Within ωB97X-D3(BJ), gaseous TaF5(SMe2) (name: (dimethyl sulfide)pentafluorotantalum) is found to have a largest ∠F–Ta–S of 178 deg.